Q: What does DFT (PBEsol) give for Li2NaZnF6 in Fm-3m?
A: The mean atomic volume is 13.0 Å³/atom.

Q: What does PET-OMat-S+D3(BJ) (machine-learned potential) give for Zn3InAlS6 in R3m?
A: The E_form is -0.81 eV atom⁻¹.

Q: What does r2SCAN meta-GGA give for Al5P2As2Sb in Imm2?
A: The E_form is -0.56 eV atom⁻¹.

Q: What does PET-OMat-S (machine-learned potential) give for β-Si3N4 ((0001) plane strained biaxially by +1.5%, remaining dimensions unchanged)?
A: The strain-induced change in total energy is 8.302 meV/atom and the average of the two in-plane principal stresses (tension taken as positive) is 8.103 GPa.

Q: What does DFT (PBEsol) give for Ti3Pt3Pb2Si in P3m1?
A: The mean atomic volume is 19.1 Å³/atom.

Q: What does HSE06 hybrid DFT give for Ba2Ni2In in R-3m (remark: without LO-TO splitting)?
A: The top zone-centre optical mode is 197 cm^-1.

Task: estimate the HSE06+D3(BJ) result for GaAl2Te3 in C2/m.
Answer: K0 29 GPa

Task: estimate the r2SCAN meta-GGA result for Ag2MgGeS2Te2 in Fmm2.
Answer: mass density 4.898 g/cm³, mean nearest-neighbor separation 2.450 Å, unit cell dimension a 8.221 Å, b-axis lattice constant 8.636 Å, length of lattice vector c 12.07 Å and average Mg-site bond length (4 nearest neighbors) 2.671 Å

Task: estimate the PET-OMat-S (machine-learned potential) result for MgRuNiAl in F-43m.
Answer: mean atomic volume 13.5 Å³/atom

Q: What does r2SCAN meta-GGA give for WAl in Fd-3m?
A: The calculated energy band gap is 0.00 eV.

Q: What does HSE06 hybrid DFT give for Ti2S2SeTe in P3m1 (remark: doubtful: it includes the strain energy of another functional's geometry)?
A: The E_form is -1.24 eV atom⁻¹.

Q: What does DFT (PBEsol) give for BaSbBiO6 in P312?
A: The effective mass of electrons is 0.48 m₀.

Q: What does DFT-LDA give for LiTiRhSi in F-43m?
A: The K0 is 178 GPa.

Task: estimate the RPA@r2SCAN result for WPd3 in P63/mmc.
Answer: E_form 0.01 eV atom⁻¹

Q: What does MN15 give for InAl2NP2 in Imm2?
A: The calculated minimum direct energy gap is 3.168 eV.

Q: What does DFT (PBEsol) give for ferroelectric orthorhombic HfO2 (+2.4% [100]/[010] shear strain)?
A: The static εr is 22.4.
In the lab, HfO2 (orthorhombic ferroelectric, Pca21) shows a static permittivity of 30 (approximate value, polycrystalline film).